First-principles data

the gas-phase dissociative ionization e⁻ + guan → (CH3)2CHNCNCH(CH3)2 + NMe2⁺ + 2 e⁻ (parent molecule: the neutral radical of the N,N'-diisopropyl-2-dimethylamidoguanidinato ligand) was studied in ωB97M-V//ωB97X-D3(BJ) (remark: not checked against measurements; a ground state's spin is unsure; the ion is taken intact, though it has a lower isomer), where its thermochemical threshold energy at 0 K equals 9.60 eV.
dissociative electron attachment to gas-phase GaBr<sub>3</sub>(C<sub>2</sub>H<sub>4</sub>) giving GaBr<sub>2</sub>(C<sub>2</sub>H<sub>4</sub>)⁻ (a weakly bound complex of fragments) + Br was studied in ωB97M-V//ωB97X-D3(BJ) (remark: not checked against measurements), where its thermochemical threshold energy at 0 K equals 0.50 eV.